DFT results

1. Ni4Zn3Ge (I4/mmm, no. 139), (100) face, 9.6 Å film: DFT (PBEsol) surface energy 1.62 J/m2
2. rock-salt ruthenium monohydride, (110) face, 5.6 Å film: DFT-LDA (remark: doubtful: it includes the strain energy of another functional's geometry) surface energy 2.75 J/m2
3. Hf4ZrC2N3 (C2/m, no. 12), (100) face, 14.0 Å film: r2SCAN meta-GGA surface energy 2.91 J/m2
4. Sc2MoO6 (P42/mnm), (001) surface, 9.3 Å film: r2SCAN+D3(BJ)-ATM surface energy 1.54 J/m2
5. La2YScO6 (P21/c, no. 14), (010) face, 5.9 Å film: DFT (PBEsol) surface energy 1.06 J/m2
6. FePtPdNi (R3m, no. 160), (11-20) face, 5.3 Å film: r2SCAN meta-GGA surface energy 1.95 J/m2
7. Y2GeSb (Cmcm), (001) surface, 6.1 Å film: PET-OMAD-S (machine-learned potential) surface energy 1.11 J/m2
8. SrPt2SnAs (P21/m, no. 11), (100) face, 9.1 Å film: PET-OMAD-S (machine-learned potential) surface energy 0.68 J/m2
9. La4CuZn (P4/mmm), (110) surface, 10.5 Å film: HSE06 hybrid DFT (remark: doubtful: it includes the strain energy of another functional's geometry) surface energy 0.77 J/m2
10. AuO (I41/a, no. 88), (110) face, 7.2 Å film: r2SCAN meta-GGA surface energy 1.00 J/m2
11. aluminum antimonide (P42/mnm, no. 136), (100) face, 11.2 Å film: BLYP (remark: doubtful: it includes the strain energy of another functional's geometry) surface energy 0.36 J/m2
12. Be2Hf (P6/mmm, no. 191), (11-20) face, 3.8 Å film: MS0 (remark: doubtful: it includes the strain energy of another functional's geometry) surface energy 2.47 J/m2